{"compound": "Y2TeSe2", "space_group": "Immm, no. 71", "method": "the study of doping limits (r²SCAN+rVV10, against HSE06's band edges)", "n-type doping limit below the conduction band minimum [eV]": -0.57, "p-type doping limit above the VBM [eV]": 0.59, "higher of the two doping limits, each measured into the gap from its band edge [eV]": 0.59}
{"compound": "ordered Mg0.6Hg0.4Se", "space_group": "I-4m2, no. 119", "method": "the study of doping limits (r²SCAN+rVV10, against HSE06's band edges)", "n-type doping limit below the conduction band minimum [eV]": -0.22, "p-type doping limit above the VBM [eV]": 0.15, "lower of the n-type and p-type doping limits [eV]": -0.22}
{"compound": "AuCsSiS3", "space_group": "C2/m, no. 12", "method": "the study of doping limits (r²SCAN+rVV10, against HSE06's band edges)", "n-type doping limit below the conduction band minimum [eV]": 0.726}
{"compound": "Li2ZnSiTe4", "space_group": "I-42m", "method": "the study of doping limits (r²SCAN, against HSE06's band edges)", "n-type doping limit below the conduction band minimum [eV]": 0.79, "p-type doping limit above the VBM [eV]": 0.48}
{"compound": "CdCu2SiTeS3", "space_group": "Cm, no. 8", "method": "the study of doping limits (r²SCAN, against HSE06's band edges)", "n-type doping limit below the conduction band minimum [eV]": 0.81, "p-type doping limit above the VBM [eV]": -0.07, "higher of the two doping limits, each measured into the gap from its band edge [eV]": 0.81}
{"compound": "α-SnS", "space_group": "Pnma", "method": "the study of doping limits (r²SCAN+rVV10, against HSE06's band edges)", "n-type doping limit below the conduction band minimum [eV]": 0.077, "p-type doping limit above the VBM [eV]": -0.44}
{"compound": "potassium tantalate", "space_group": "Pm-3m, no. 221", "method": "the study of doping limits (r²SCAN, against HSE06's band edges)", "n-type doping limit below the conduction band minimum [eV]": -1.26, "p-type doping limit above the VBM [eV]": 0.91}
{"compound": "GaGeO3", "space_group": "P-31m, no. 162", "method": "the study of doping limits (r²SCAN, against HSE06's band edges)", "n-type doping limit below the conduction band minimum [eV]": 0.68, "p-type doping limit above the VBM [eV]": 2.26}
{"compound": "VCsN2", "space_group": "Fd-3m, no. 227", "method": "the study of doping limits (r²SCAN, against HSE06's band edges)", "n-type doping limit below the conduction band minimum [eV]": -1.126, "p-type doping limit above the VBM [eV]": -0.13}
{"compound": "4H-silicon carbide", "space_group": "P6_3mc, no. 186", "method": "the study of doping limits (r²SCAN, against HSE06's band edges)", "n-type doping limit below the conduction band minimum [eV]": -1.26, "p-type doping limit above the VBM [eV]": -0.67}
{"compound": "ordered InSb0.75P0.25", "space_group": "I-42m, no. 121", "method": "the study of doping limits (r²SCAN+rVV10, against HSE06's band edges)", "n-type doping limit below the conduction band minimum [eV]": -0.78}
{"compound": "digallium pentatelluride", "space_group": "I4/m, no. 87", "method": "the study of doping limits (r²SCAN, against HSE06's band edges)", "n-type doping limit below the conduction band minimum [eV]": 0.38, "p-type doping limit above the VBM [eV]": 0.14}
{"compound": "GaCd2CuSe4", "space_group": "I-42m, no. 121", "method": "the study of doping limits (r²SCAN, against HSE06's band edges)", "n-type doping limit below the conduction band minimum [eV]": 0.05, "p-type doping limit above the VBM [eV]": 0.46}
{"compound": "Cd2HgTe3", "space_group": "Cc, no. 9", "method": "the study of doping limits (r²SCAN+rVV10, against HSE06's band edges)", "n-type doping limit below the conduction band minimum [eV]": -0.16, "p-type doping limit above the VBM [eV]": -0.23}
{"compound": "PbSb2O6", "space_group": "P-31m", "method": "the study of doping limits (r²SCAN, against HSE06's band edges)", "n-type doping limit below the conduction band minimum [eV]": -0.29, "p-type doping limit above the VBM [eV]": 0.10}
{"compound": "AlCd2AgTe4", "space_group": "I-42m, no. 121", "method": "the study of doping limits (r²SCAN, against HSE06's band edges)", "n-type doping limit below the conduction band minimum [eV]": 0.484, "p-type doping limit above the VBM [eV]": 0.34}